Q: What does transition-state theory on optB88-vdW//r²SCAN+rVV10 (no better than guessing on published processes) give for the initial uptake of MoO2Cl2 with no inhibitor on bare TiC(100) vs. a-HfO2, σ(OH) = 6.7 nm⁻² (precursor pressure of 10 Pa) (remark: r2SCAN+rVV10 missed its lab check on sticking probabilities; first steps on ideal surfaces, not a film's selectivity; one patch of a glass that a learned potential made; this approach missed its lab check on selectivity; uptake on TiC(100) may be too high)?
A: The decimal log of the ratio of uptake rates on TiC(100) and on HfO2 at 250 °C is 0.0, the decimal log of the ratio of uptake rates on TiC(100) and on HfO2 at 400 °C is 0.0 and the decimal log of the ratio of uptake rates on TiC(100) and on HfO2 at 550 °C is 0.1.